Computed values

We ran r²SCAN+rVV10 on the (10-14) surface of rhombohedral CsScS2 (R-3m) and found that its specific surface energy is 0.40 J/m². We ran r²SCAN on rhombohedral Hf2Nb2C3As2 (R-3m) and found that its formation enthalpy is -0.72 eV per atom. When triclinic Zn4In3GaAs4Te4 (P1) is calculated with r²SCAN+rVV10, the formation enthalpy is -0.42 eV per atom. We ran r²SCAN on tetragonal Mn9Au2Al5 (P4mm) and found that its B_0 is 71 GPa. We ran r²SCAN on KLaSiO4 (P21/c) and found that its magnetization M is 0.00 μB per atom. We ran r²SCAN on a neutral Fe vacancy in Fe3NiAl4 (P4/mmm) and found that its vacancy-induced change in total magnetic moment is -2.83 μB. We ran r²SCAN on monoclinic Sr21B6N20 (P2) and found that its formation enthalpy is -1.03 eV per atom. When CuAlBPN4 (I-4) is calculated with DD-r²SCANH with spin-orbit coupling, the theoretical energy band gap is 4.02 eV. When Li on Mg's site in Mg2SeS (Pmc21) is calculated with the study of a defect (r²SCAN, against HSE06's band edges, with one trapped carrier's self-interaction removed), the ΔH_f of the defect at E_F = E_VBM + E_g/2 in its most favorable growth limit is 0.34 eV. When hexagonal BaThP2 (P6_3/mmc) is calculated with r²SCAN, the magnetization M is 0.00 μB per atom. We ran r²SCAN on the (20-23) surface of hexagonal Hf2W3Al (P6_3/mmc) and found that its specific surface energy is 2.84 J/m². We ran r²SCAN on hexagonal GaTi4N3 (P6_3/mmc) and found that its mean atomic volume is 11.2 Å^3/atom. When the (10-13) surface of K2Hg (P63/mmc) is calculated with r²SCAN+rVV10, the specific surface energy is 0.07 J/m². We ran r²SCAN on tetragonal ThScAl (P4mm) and found that its B_0 is 67 GPa. When trigonal CaGa2Si2 (P-3m1) is calculated with r²SCAN, the magnetization M is 0.00 μB per atom. When cubic Mg (Fd-3m) is calculated with GGA-PBEsol, the shear modulus of elasticity is 20 GPa and the modulus of elasticity in tension is 50 GPa. When Mg (P63/mmc) is measured, the Young's modulus is 45 GPa (soft). When Mg (hcp, P63/mmc) is measured, the shear modulus is 16.5 GPa.